Calculated properties

With r2SCAN meta-GGA, we obtain for rhombohedral Al2GaGeSiAs3 in R3m, No. 160 a shear modulus of 49 GPa and a Young's modulus of 122 GPa.

Calculations on tetragonal sodium mercury telluride (Na16Hg3Te8) in I4/mmm, No. 139 with r2SCAN+rVV10 yield a shear modulus of 14 GPa and a Young's modulus of 35 GPa.

With DFT (PBEsol), we obtain for cubic dysprosium nickel silicide (Dy6Ni16Si7) in Fm-3m, No. 225 a shear modulus of 73 GPa and a Young's modulus of 190 GPa.

With r2SCAN meta-GGA, we obtain for Er3Zn4Si4 in Fmm2 a shear modulus of 38 GPa and a Young's modulus of 101 GPa.

Calculations on CoGa2S4 in I-4 with r2SCAN+rVV10 yield a shear modulus of 32 GPa and a Young's modulus of 80 GPa.

With r2SCAN meta-GGA, we obtain for orthorhombic samarium indium sulfide (Sm3InS6) in Pnnm, No. 58 a shear modulus of 41 GPa and a Young's modulus of 105 GPa.

With r2SCAN+rVV10, we obtain for LiHCO3 in P21 a shear modulus of 14 GPa and a Young's modulus of 38 GPa.

Calculations on Ti2BO in I41/amd with r2SCAN meta-GGA yield a shear modulus of 160 GPa and a Young's modulus of 387 GPa.

With r2SCAN meta-GGA, we obtain for orthorhombic ordered Ga0.5Al0.5As in Pmc2_1, No. 26 a shear modulus of 45 GPa and a Young's modulus of 113 GPa.

Calculations on NaCu6O8 in Fm-3m with r2SCAN+U yield a shear modulus of 43 GPa and a Young's modulus of 116 GPa.

Calculations on Ba3Pd8Hg in R3m with r2SCAN meta-GGA yield a shear modulus of 29 GPa and a Young's modulus of 79 GPa.

With r2SCAN meta-GGA, we obtain for orthorhombic Cu-Ni-In compound Cu2NiIn in Pmmn, No. 59 a shear modulus of 45 GPa and a Young's modulus of 122 GPa.

Calculations on Dy2NF2 in P-3m1 with r2SCAN+rVV10 yield a shear modulus of 72 GPa and a Young's modulus of 183 GPa.

With r2SCAN+rVV10, we obtain for ThNi3 in Cmcm a shear modulus of 39 GPa and a Young's modulus of 105 GPa.

With r2SCAN+rVV10, we obtain for Tb2CdTe4 in Fd-3m a shear modulus of 14 GPa and a Young's modulus of 38 GPa.

With r2SCAN meta-GGA, we obtain for stolzite (lead(II) tungstate) a shear modulus of 26 GPa and a Young's modulus of 71 GPa.